DFT results

## C₆H₅N₅ (#2)
r²SCAN+rVV10 results
m* of holes at 7° from the a-axis: 9.3 m_0
m_h at 13° to [001]: 19 m_0
hole effective mass at 12° from the normal to the ac plane: 32 m_0

## Bi1 Br6 K1 Ni1 (#149)
r²SCAN+U+rVV10 shifted to the HSE06 gap results
direct-transition absorption onset at α = 1 × 10⁴ cm⁻¹: 3.85 eV
calculated E_onset − E_g: 0.38 eV
direct-transition absorption onset at α = 10 × 10⁴ cm⁻¹: 4.62 eV
linear absorption coefficient (direct transitions, 589 nm): 0.00 per μm
photovoltaic efficiency limit of a 0.5 μm film from direct optical transitions: 0.5 %